Computed values

We ran r2SCAN meta-GGA on pseudowollastonite-type barium germanate (at 600 K) and found that its a-axis lattice thermal conductivity is 1.1 W m-1 K-1, its lattice thermal conductivity κ<sub>l</sub> in the b direction is 1.2 W m-1 K-1 and its κ<sub>ph</sub> ∥ c is 1.6 W m-1 K-1.
When Ti<sub>3</sub>Rh<sub>5</sub> (space group Pbam) (at 300 K) is calculated with r2SCAN meta-GGA (remark: metallic, and in good metals electrons carry most of the heat; the lattice part leaves out scattering by electrons, so may be too high), the κ<sub>L</sub> is 4.3 W m-1 K-1, the monoisotopic lattice thermal conductivity is 4.4 W m-1 K-1, the lattice thermal conductivity at a grain size of 100 nm is 3.4 W m-1 K-1, the phonon thermal diffusivity is 1.6 mm²/s, the volumetric specific heat at constant volume is 2.71 MJ/(m³ K) and the heat-capacity-weighted anharmonic linewidth (% of frequency) is 1.2.
We ran r2SCAN meta-GGA on monoclinic strontium aluminosilicate (space group C2/c) (at 600 K) and found that its κ<sub>L</sub> is 1.4 W m-1 K-1, its monoisotopic lattice thermal conductivity is 1.4 W m-1 K-1, its lattice thermal conductivity at a grain size of 100 nm is 1.4 W m-1 K-1, its phonon thermal diffusivity is 0.53 mm²/s, its volumetric specific heat at constant volume is 2.64 MJ/(m³ K) and its heat-capacity-weighted anharmonic linewidth (% of frequency) is 7.3.
We ran r2SCAN meta-GGA on LiLaO<sub>2</sub> (space group P2<sub>1</sub>/c) (at 300 K) and found that its a-axis lattice thermal conductivity is 2.8 W m-1 K-1, its lattice thermal conductivity κ<sub>l</sub> in the b direction is 2.4 W m-1 K-1 and its κ<sub>ph</sub> ∥ c is 2.6 W m-1 K-1.
We ran r2SCAN+rVV10 on NiPt2Se6 (space group C2/m) (at 300 K) and found that its a-axis lattice thermal conductivity is 2.3 W m-1 K-1, its lattice thermal conductivity κ<sub>l</sub> in the b direction is 46 W m-1 K-1 and its κ<sub>ph</sub> ∥ c is 24 W m-1 K-1.
When YScIrO<sub>6</sub> (space group P-31c) (at 600 K) is calculated with r2SCAN meta-GGA, the κ<sub>L</sub> is 3.5 W m-1 K-1, the monoisotopic lattice thermal conductivity is 3.5 W m-1 K-1, the lattice thermal conductivity at a grain size of 100 nm is 2.7 W m-1 K-1, the phonon thermal diffusivity is 1.1 mm²/s, the volumetric specific heat at constant volume is 3.02 MJ/(m³ K) and the heat-capacity-weighted anharmonic linewidth (% of frequency) is 3.4.
When NaGaCr<sub>2</sub>O<sub>8</sub> (space group C2/m) (at 300 K) is calculated with r2SCAN meta-GGA, the a-axis lattice thermal conductivity is 1.9 W m-1 K-1, the lattice thermal conductivity κ<sub>l</sub> in the b direction is 4.1 W m-1 K-1 and the κ<sub>ph</sub> ∥ c is 1.4 W m-1 K-1.
We ran r2SCAN meta-GGA on MgIrO4 (space group Pnc2) (at 600 K) and found that its κ<sub>L</sub> is 9.3 W m-1 K-1, its monoisotopic lattice thermal conductivity is 9.3 W m-1 K-1, its lattice thermal conductivity at a grain size of 100 nm is 6.4 W m-1 K-1, its phonon thermal diffusivity is 2.6 mm²/s, its volumetric specific heat at constant volume is 3.55 MJ/(m³ K) and its heat-capacity-weighted anharmonic linewidth (% of frequency) is 2.1.
When Ba<sub>3</sub>Al<sub>2</sub>N<sub>4</sub> (space group Pnna) (at 300 K) is calculated with r2SCAN meta-GGA, the a-axis lattice thermal conductivity is 1.8 W m-1 K-1, the lattice thermal conductivity κ<sub>l</sub> in the b direction is 5.6 W m-1 K-1 and the κ<sub>ph</sub> ∥ c is 1.7 W m-1 K-1.
When SnGeTe3 (space group P-31m) (at 300 K) is calculated with r2SCAN+rVV10 (remark: metallic, and in good metals electrons carry most of the heat; the lattice part leaves out scattering by electrons, so may be too high), the a-axis lattice thermal conductivity is 2.3 W m-1 K-1, the lattice thermal conductivity κ<sub>l</sub> in the b direction is 2.3 W m-1 K-1 and the κ<sub>ph</sub> ∥ c is 0.93 W m-1 K-1.
When Ba<sub>3</sub>GaS<sub>4</sub>Cl (space group Pnma) (at 300 K) is calculated with r2SCAN+rVV10, the a-axis lattice thermal conductivity is 0.75 W m-1 K-1, the lattice thermal conductivity κ<sub>l</sub> in the b direction is 0.90 W m-1 K-1 and the κ<sub>ph</sub> ∥ c is 0.78 W m-1 K-1.
When Mn<sub>2</sub>Hf<sub>3</sub>S<sub>8</sub> (space group C2/m) (at 600 K) is calculated with r2SCAN meta-GGA, the κ<sub>L</sub> is 1.8 W m-1 K-1, the monoisotopic lattice thermal conductivity is 1.8 W m-1 K-1, the lattice thermal conductivity at a grain size of 100 nm is 1.3 W m-1 K-1, the phonon thermal diffusivity is 0.94 mm²/s, the volumetric specific heat at constant volume is 1.89 MJ/(m³ K) and the heat-capacity-weighted anharmonic linewidth (% of frequency) is 6.3.